Computed values

We ran EAM (force field) on WTa2 in I4/mmm (remark: without LO-TO splitting) and found that its highest zone-center phonon frequency is 161 cm-1. We ran DFT-PBEsol on YKFr2Br6 in Fm-3m (remark: without LO-TO splitting) and found that its highest zone-center phonon frequency is 203 cm-1. When FeGa in Pm-3m is calculated with HISS (remark: doubtful: the run may have ended in a false, metastable or unconverged electronic or spin state; without LO-TO splitting), the highest zone-center phonon frequency is 213 cm-1. When LuYLi6As4 in C2/m ((100) in-plane biaxial strain of +3%) is calculated with DFT-HSE06 (remark: without LO-TO splitting), the highest zone-center phonon frequency is 433 cm-1.